Crystal & Space group & System & Theory & Remark & Result \\
\hline
Pt5Al & Cmmm & Co substituting for Pt (site 1 of 3), 1 in 30 & HSE & doubtful: it includes the strain energy of another functional's geometry & substitution energy -1.17 eV \\
SnGe$_2$ & Cm & Sb$_\text{Ge}$ (site 6 of 8), 1 in 24 & rMS-RPBEl & - & density of states within about 0.4 eV of the Fermi level 0.189 states/eV per atom \\